Within PBEsol ΔSCF on r²SCAN+rVV10 geometries, an F atom (bonded to Mo, and to Zn of the surface) of intact adsorbed MoF6 on hydroxyl-covered wurtzite-type ZnO(0001) bearing 5.6 bridge-bonded OH groups per square nanometer (coverage 0.92 per nm²) (remark: its lab check passed, but had no case like this; the slab has an unscreened polarization field; partly dissociated, with a bond stretched by over 18%; the slab's own field lowers the top's lines by roughly 0.2 eV against the substrate's; a bond of the surface opens) is found to have a core-level F 1s binding energy (from the vacuum level of the adsorbate-free surface, calibrated to one measured line) of 687.20 eV.
Within HSE06 ΔSCF on r²SCAN+rVV10 geometries, an F atom (bonded to Hf of the surface) of reacted SF4 (split into F3S (on Hf and O) and F (on Hf)) on clean m-HfO2(-111) (coverage 0.76 per nm²) (remark: its lab check passed, but had no case like this; other products may be lower) is found to have a core-level F 1s binding energy (from the vacuum level of the adsorbate-free surface, calibrated to one measured line) of 689.26 eV.
An added F atom (bonded to 1 Si at 1.61 Å; 0.3 Å into the amorphous SiO2 from the interface at the Si face (0001) of 4H-SiC) at a regular C-C bond with added 2 F (charge +1; spin moment 1 μB; 0.1 Å into the 4H-SiC from the interface at the Si face (0001) of 4H-SiC) in a stack of SiO2/4H-SiC (polar faces, model 4) was studied in HSE06 ΔSCF (remark: atoms' shifts narrowly missed their lab check; one small model of the interface; the mean of any spin-split line; the passivant doesn't stay bonded at the defect; a bond of the stack has broken; the named bond stays whole, and another breaks), where its core-level F 1s binding energy (from the valence band maximum of 4H-SiC, calibrated to one measured line) equals 684.58 eV.
An F atom (bonded to S, and to Zr of the surface) of intact adsorbed SF6 on hydroxylated m-ZrO2(-111) slab with 4.5 bridge-bonded OH per nm² of surface (coverage 0.75 per nm²) was studied in r²SCAN ΔSCF on r²SCAN+rVV10 geometries (remark: its lab check passed, but had no case like this; less sure, as electrons probably drifted into a level that the hole pulls down), where its core-level F 1s binding energy (from the vacuum level of the adsorbate-free surface, calibrated to one measured line) equals 693.72 eV.